r²SCAN run on GdSiPN₄ (001) (I4̄, no. 82) finished: ionization energy = 5.42 eV
r²SCAN+rVV10 run on MoBeO₄ (100) (I4̄, no. 82) finished: ionization energy = 8.83 eV
r²SCAN+rVV10 run on ordered Cd₀.₂₅Zn₀.₇₅O (010) (Pmn2₁, no. 31) finished: ionization energy = 5.62 eV
r²SCAN run on TbS2 (P21/c), (100) surface (remark: 4f levels left out) finished: ionization energy = 5.90 eV
r²SCAN+rVV10 run on chalcopyrite-type LiPN₂ (110) finished: ionization energy = 6.34 eV
r²SCAN+D4 run on LuCl2 (P63/mmc), (0001) surface finished: ionization energy = 4.40 eV
r²SCAN run on Mg₃B₂N₄ (110) (P4₂/nnm, no. 134) finished: ionization energy = 4.78 eV
r²SCAN+rVV10 run on Zr4Ti2TaMoSe16 (C2/m), (001) surface finished: ionization energy = 5.65 eV
r²SCAN+U+rVV10 run on CuSiO₃ (001) (P1̄, no. 2) finished: ionization energy = 7.51 eV
r²SCAN run on Lu2Si2O7 (C2/m), (110) surface finished: ionization energy = 6.84 eV
r²SCAN+rVV10 run on TaOI₃ (101̄) (P2₁/m, no. 11) finished: ionization energy = 5.71 eV
r²SCAN run on Be₃P₂O₈ (001) (C2/c, no. 15) finished: ionization energy = 8.41 eV
r²SCAN run on BiVO4 (P-4), (001) surface finished: ionization energy = 7.48 eV
r²SCAN run on Al₃ScC₃ (101̄0) (P6₃/mmc, no. 194) finished: ionization energy = 4.05 eV
r²SCAN run on Ba3(PO4)2 (R-3m), (0001) surface finished: ionization energy = 4.50 eV
r²SCAN+rVV10 run on PdSiSe (010) (Pca2₁, no. 29) finished: ionization energy = 5.73 eV